{"compound": "tetragonal Rb₄SSe", "space_group": "P4/mmm", "method": "WC", "theoretical band gap [eV]": 1.88}
{"compound": "cubic CaLa₂Se₄", "space_group": "Fd-3m", "method": "hybrid DFT (HSE06)", "theoretical band gap [eV]": 3.10}